Calculated properties

optB86b-vdW run on bilayer of WSSe (S-W-Se from the bottom) on WSSe (Se-W-S from the bottom) in AbA AbA stacking, out-of-plane pressure of 1 GPa, stacking labeled bottom to top, anions in uppercase (remark: not checked against measurements; sensitive to the choice of valence shells) finished: ΔH relative to AbA BcB = 106.12 meV per unit cell, vdW gap d_vdW (atomic plane to atomic plane) = 3.501 Å